formula & space group & system & method & remark & result \\
\hline
YScAl$_2$Ge$_2$ & Pm, monoclinic & - & r2SCAN+SOC & - & average DOS within approximately ±0.4 eV of the Fermi level 0.298 states/eV per atom; enthalpy of mixing ΔH$_{mix}$ from the Cmcm end members ScAlGe and YAlGe 17.62 meV per atom \\
Ca4IrRh3Ag2 & Cm & - & PBEsol & - & average DOS within approximately ±0.4 eV of the Fermi level 0.680 states/eV per atom; G$_{VRH}$ 31.99 GPa; Young's modulus (Voigt–Reuss–Hill average) 85.49 GPa; highest Γ-point phonon frequency of the simulation cell 236.4 1/cm; enthalpy of mixing ΔH$_{mix}$ from the Immm end members Ca$_2$Rh$_2$Ag and Ca$_2$Ir$_2$Ag 7.260 meV per atom; Poisson's ratio (Hill) 0.336 \\
Pt$_2$InF$_8$ & C2/m, monoclinic & - & vdW-DF-cx & - & average DOS within approximately ±0.4 eV of the Fermi level 0.255 states/eV per atom \\
A15 Nb$_3$Te & - & - & LDA & - & average DOS within approximately ±0.4 eV of the Fermi level 0.527 states/eV per atom \\
Y$_6$N$_3$S$_2$O & C2/m, monoclinic & using the Sc$_6$N$_3$S$_2$O cell parameters & HSE12s+SOC & - & average DOS within approximately ±0.4 eV of the Fermi level 0.195 states/eV per atom \\
LaMoO$_4$ & C2/c, monoclinic & - & vdW-DF2 & - & average DOS within approximately ±0.4 eV of the Fermi level 0.333 states/eV per atom; spin polarization near the Fermi level 68.54 %; largest single-site spin moment (m$_{max}$) 0.691 μB \\
Zr$_6$Al$_3$CN$_2$ & C2/m, monoclinic & - & r2SCAN+D3(BJ) & - & average DOS within approximately ±0.4 eV of the Fermi level 0.333 states/eV per atom \\
Mn$_3$W$_3$Si$_2$ & R32, rhombohedral & - & r²SCAN & - & average DOS within approximately ±0.4 eV of the Fermi level 0.794 states/eV per atom; G$_{VRH}$ 133.2 GPa; Young's modulus (Voigt–Reuss–Hill average) 346.0 GPa; highest Γ-point phonon frequency of the simulation cell 359.9 1/cm; Poisson's ratio (Hill) 0.298; speed of sound (longitudinal, polycrystalline) 6.088 km s⁻¹ \\
Ta3Pt & Pm-3n & - & LDA & - & average DOS within approximately ±0.4 eV of the Fermi level 0.979 states/eV per atom \\
Sc$_4$ZrTi$_3$In$_4$ & C2/m, monoclinic & - & r²SCAN & - & average DOS within approximately ±0.4 eV of the Fermi level 0.551 states/eV per atom; spin polarization near the Fermi level 34.04 %; highest Γ-point phonon frequency of the simulation cell 240.3 1/cm; largest single-site spin moment (m$_{max}$) 1.670 μB \\
L12 TaCo$_3$ & - & - & HSE06 & - & average DOS within approximately ±0.4 eV of the Fermi level 0.388 states/eV per atom; highest Γ-point phonon frequency of the simulation cell 312.5 1/cm \\
Lu$_3$ScTi$_2$Co$_6$ & Cm, monoclinic & - & r²SCAN & doubtful & average DOS within approximately ±0.4 eV of the Fermi level 0.428 states/eV per atom; spin polarization near the Fermi level 30.36 %; largest single-site spin moment (m$_{max}$) 1.264 μB; enthalpy of mixing ΔH$_{mix}$ from the Cmmm end members Sc$_2$TiCo$_3$ and Lu$_2$TiCo$_3$ 5.044 meV per atom \\